We ran HSE06 hybrid DFT on the (V_O–Si_Al) defect complex in alpha-alumina in R-3c (charge 0, spin 1/2, about C1 symmetry, nucleus: Al with 5 O at 1.87 to 2.05 Å, 3.11 Å from the atom with the most spin) (remark: this charge is never the stable one; the isotropic part lacks core polarization) and found that its ²⁷Al isotropic hyperfine coupling constant is 490 MHz and its axial hyperfine coupling constant b of ²⁷Al with A∥ = a + 2b is 19.0 MHz.
We ran r2SCAN on HSE06 geometries on the H_i defect in 2H-aluminum nitride (charge 0, spin 1/2, about C3v symmetry, nucleus: Al with 4 N at 1.89 to 1.90 Å, 2.45 Å from the atom with the most spin, mean of 3 alike) (remark: this charge is never the stable one; the isotropic part lacks core polarization) and found that its ²⁷Al isotropic hyperfine coupling constant is 4.62 MHz and its axial hyperfine coupling constant b of ²⁷Al with A∥ = a + 2b is 1.04 MHz.
We ran PBEsol on HSE06 geometries on the (Fe_i–Al_Si) defect complex in diamond cubic silicon (charge +1, spin 2, about Cs symmetry, nucleus: Al with 4 Si at 2.37 to 2.51 Å and 1 Fe at 2.45 Å, part of the defect, 2.45 Å from the atom with the most spin) (remark: the isotropic part lacks core polarization) and found that its ²⁷Al isotropic hyperfine coupling constant is -1.57 MHz and its axial hyperfine coupling constant b of ²⁷Al with A∥ = a + 2b is 1.08 MHz.